Calculated properties

1. bare AlN (10-10) substrate, C atom (bonded to 2 C and O, and to N of the surface) of intact adsorbed acetylacetone (enol), areal coverage of 1.08 per square nanometer: r²SCAN on r²SCAN+rVV10 geometries (remark: at best metastable, as a reacted form is lower) Bader charge of C (ground state) 0.66 e, Bader charge of C (with the core hole, counting its charge) -0.34 e, adsorbate's gain of Bader electrons with the core hole (which overstates the charge transfer) 0.70
2. cyclo[CCCH2CH2CCHCH2CH]* + O* → cyclo[CCCH2CHCCHCH2CH]* + OH* on Ir(111): rev-vdW-DF2 (remark: the barrier may be too low, as DFT didn't follow the whole path) C-H distance in the transition state (breaking bond) 1.54 Å, H-O distance in the transition state (forming bond) 1.11 Å, magnitude of the transition state's imaginary frequency (rigid slab) 783 cm-1, net Bader charge on the adsorbate in the transition state -1.04 e, zero-point correction to the forward barrier -0.18 eV
3. InGaZnO4 quenched into the amorphous state at 270 K ps⁻¹, O atom (bonded to 3 In; 2.96 Å from the defect) at interstitial H (charge -1; as a hydroxyl; nearest metals In at 2.6 Å, In at 2.7 Å, Ga at 2.8 Å, In at 2.8 Å and In at 3.0 Å): HSE06 on r²SCAN geometries (remark: such values missed their lab check; a learned potential made the glass; metals trap two of the electrons, and in HSE06 such forms are almost never as stable as charge +1; includes a lasting rearrangement of the glass) quadrupole coupling C_Q of ¹⁷O 5.61 MHz
4. clean (100) surface of TiN, bis(ethylcyclopentadienyl)ruthenium adsorbed on a full inhibitor layer of aniline (bound by aniline → C6H6N* + ½ H2; 4.5 per nm²), surface cell area 1.78 nm²: transition-state theory on optB88-vdW//r²SCAN+rVV10 (remark: not checked against measurements; with estimated vibrations) log10 of the rate constant of molecular desorption in s⁻¹ (150 °C) 11.1, log10 of the rate constant of molecular desorption in s⁻¹ (250 °C) 12.5
5. AlMe2Cl adsorbed on bare monoclinic HfO2(-111), non-dissociative adsorption, θ = 0.76 nm⁻²: rev-vdW-DF2//r²SCAN+rVV10 (remark: not checked against measurements; counts from the monomer, though the vapour can be largely dimers) adsorption energy (negative if bound) -2.51 eV
6. the gas-phase dissociative electron attachment e⁻ + TiCl2(NH2) → TiCl2 + NH2⁻: B2GP-PLYP-D3(BJ)//ωB97X-D3(BJ) (remark: not checked against measurements) thermochemical threshold energy at 0 K 3.20 eV
7. amorphous ZrF4 model, reaction Zr(hfac)2* + 2 F* → Zr vacancy + ZrF2(hfac)2(g) at a top Zr atom (originally bonded to 6 F), 1.39 nm² supercell: RPBE//r²SCAN+rVV10 (remark: not checked against measurements; crowded by its periodic images; one site of one small amorphous model) desorption energy of the etch product -0.23 eV
8. one Na atom on free-standing pristine hexagonal bilayer SiO2, where it lands, in a periodic sheet of 84 atoms: HSE06+rVV10 on r²SCAN+rVV10 geometries highest filled level relative to the vacuum (on the atom's side) -2.58 eV, lowest empty level relative to the vacuum (on the atom's side) -2.27 eV